First-principles data

According to PET-MAD (a learned potential), O-covered Mo(110) under a strain of +3% has an O adsorption energy at 1/4 ML coverage of -5.08 eV, an incremental adsorption energy of O from 1/4 to 1/2 ML coverage of -4.90 eV, a differential O adsorption energy from 1/2 to 1 ML of -4.31 eV and an O–surface stretching frequency at 1/4 ML of 453 cm-1.
According to HSE06 with spin–orbit coupling, Sn for Si in the film (site 4, with 7 Ti and 3 Si as neighbours) at a contact of amorphous Ti0.50Si0.50 on Si, sample 3 has a ΔE_seg (bulk reference) of 1.15 eV and a change in electron Schottky barrier height of 0.0194 eV.
According to r²SCAN (VASP, relaxed), Se in a void of the film (site 3, with 2 Hf and 5 Si as neighbours) at a contact of amorphous Hf0.50Si0.50 on Si, sample 4 has a ΔE_seg (bulk reference) of -0.377 eV, a change in electron Schottky barrier height of -0.0432 eV and a dopant-induced volume change of 13.5 Å3.
At the r²SCAN (CP2K, on a learned potential's structure) level, Si hopping along Si⁰-Si²⁺-O at a Si(001)/SiO2 interface, model A (entry 7: Si-Si 2.40 Å, Si-O-Si 136°) shows a formation energy with the atom's chemical potential taken in crystalline Si of 3.14 eV and a migration barrier of 0.763 eV.
At the PET-MAD (a learned potential) level, oxygen on -4.5%-strained Zn_ML/Ru(0001) shows an O adsorption energy at 1/4 ML coverage of -2.66 eV, an incremental adsorption energy of O from 1/4 to 1/2 ML coverage of -2.07 eV, a differential O adsorption energy from 1/2 to 1 ML of 0.278 eV and an O–surface stretching frequency at 1/4 ML of 447 cm-1.
According to r²SCAN (VASP), atomic oxygen on the Sc(0001) surface has an O adsorption energy at 1/4 ML coverage of -6.76 eV, an incremental adsorption energy of O from 1/4 to 1/2 ML coverage of -6.72 eV, a work function shift at 1/4 ML coverage of 0.03 eV and an O–surface stretching frequency at 1/4 ML of 284 cm-1.
According to LDA (CP2K, on a learned potential's structure), the W Σ3(111) grain boundary with Si substituted at the loose site has a RA of 1.780 fΩ m².
According to PET-MAD (a learned potential), O hopping along Si³⁺-Si³⁺-O in amorphous SiO2 with an oxygen vacancy (entry 3: Si-Si 2.32 Å, Si-O-Si 119°) has a formation energy with the atom's chemical potential taken in crystalline Si of -2.29 eV and a migration barrier of 7.58 eV.
At the the mean of r²SCAN and BEEF-vdW level, O on W(110) exposed to 10 L O2 at 250 K shows an E_ads of the last O atoms of -3.76 eV and an average adsorption energy per O atom of -3.92 eV.
According to CCSD(T) (Psi4, jul-cc-pV(D+d)Z), the Al(NH2) + H3C–SiH3 insertion reaction has an insertion barrier ΔE‡ of 171.69 kJ mol⁻¹ and a reaction energy ΔE of -81.87 kJ mol⁻¹.
According to a tunnelling model on r²SCAN (VASP, relaxed), Ga substituting for Ge in an amorphous Ti0.62(Si,Ge)0.38 contact film on Si0.5Ge0.5 (sample 1, site 10, 8 Ti and 1 Si neighbors) has a log₁₀ of contact resistivity ρc in Ω-cm² of -9.05.
According to PET-MAD (a learned potential), a (10-14) grain boundary in Ru, second form, with its roomy atom taken out, in a 3-fold cell has a segregation energy per defect of 0.455 eV, a grain boundary excess energy of 2.11 J/m² and an excess volume Vex of 0.421 Å.
At the PET-MAD (a learned potential) level, a 3-fold supercell of the copper Σ3(111) grain boundary containing an open-site vacancy and substitutional oxygen on the compressed site shows a segregation energy per defect of -0.143 eV, a grain boundary excess energy of 0.891 J/m² and an excess volume Vex of 1.44 Å.
According to r²SCAN (our DFT code, relaxing), a Σ5(310) grain boundary in Cu with C in hole 2 and S for its roomy atom and its tight atom taken out has a segregation energy per defect of -0.815 eV, a grain boundary excess energy of -0.0539 J/m², an excess volume Vex of 1.40 Å and a RA of 0.9333 fΩ m².
According to PET-MAD (a learned potential), S hopping along Si¹⁺-O-Si⁴⁺ at a Si(110)/SiO2 interface, model C (across 10: Si-O-Si 135°) has a formation energy with the atom's chemical potential taken in crystalline Si of 1.55 eV and a migration barrier of 0.781 eV.
At the PET-MAD (a learned potential) level, O adsorbed on monolayer Ag on Rh/Ru(0001) under +2% strain shows an O adsorption energy at 1/4 ML coverage of -1.13 eV, an incremental adsorption energy of O from 1/4 to 1/2 ML coverage of 0.194 eV, a differential O adsorption energy from 1/2 to 1 ML of 1.36 eV and an O–surface stretching frequency at 1/4 ML of 421 cm-1.
At the r²SCAN (VASP, on a learned potential's structure, mesh ang: 32) level, a Σ11(113) iridium grain boundary with hydrogen occupying interstice 2 and silicon replacing the host atom at the spacious site shows a segregation energy per defect of -0.599 eV and a grain boundary excess energy of -0.976 J/m².
According to PET-MAD (a learned potential), the B diffusion step along Si⁰–Si²⁺–O for entry 54 of Si(001)–SiO2 interface model A (Si–Si separation of 2.40 Å, Si–O–Si angle of 148 degrees) has a formation energy with the atom's chemical potential taken in crystalline Si of 2.43 eV and a net energy change on hopping of -1.21 eV.
At the a tunnelling model on r²SCAN (VASP, relaxed, force limit: 0.01) level, Sn for Ge in plane 2 (site 5, with 3 Ge and 1 Si as neighbours) at a contact of amorphous Ti0.50(Si,Ge)0.50 on Si0.5Ge0.5, wide sample 9 shows a log₁₀ of contact resistivity ρc in Ω-cm² of -8.89.
According to r²SCAN (VASP, relaxed), P for Ge in the film (site 8, with 6 Ti and 1 Ge as neighbours) at a contact of amorphous Ti0.50(Si,Ge)0.50 on Si0.5Ge0.5, sample 6 has a ΔE_seg (bulk reference) of -2.03 eV, a change in electron Schottky barrier height of -0.0182 eV and a dopant-induced volume change of -4.58 Å3.
According to a tunnelling model on r²SCAN (VASP, relaxed), silicon contacted by amorphous Ti0.33Si0.67 (sample 2) with In in place of Si at site 1 of plane 4 (4 neighboring Si atoms) has a log₁₀ of contact resistivity ρc in Ω-cm² of -9.34.
According to LDA (Quantum ESPRESSO, on a learned potential's structure), a Σ5(210) grain boundary in Ir with O in hole 2 and F for its roomy atom and B for its tight atom, in a 2-fold cell has a segregation energy per defect of -0.932 eV and a grain boundary excess energy of 0.528 J/m².
At the PET-MAD (a learned potential, unrelaxed) level, the amorphous Ti0.50(Si,Ge)0.50 contact to Si0.5Ge0.5 with Si replaced by S at film site 7 (neighbouring atoms 7 Ti, 2 Ge and 1 Si, wide sample 3) shows a ΔE_seg (bulk reference) of -2.24 eV.
According to r²SCAN (our DFT code, on VASP's structure), Si-site aluminum within amorphous Ti0.50(Si,Ge)0.50 contacting Si0.5Ge0.5 (site 11 of wide sample 3, neighbouring atoms: 7 Ti, 3 Si) has a ΔE_seg (bulk reference) of -0.888 eV and a change in electron Schottky barrier height of 0.0222 eV.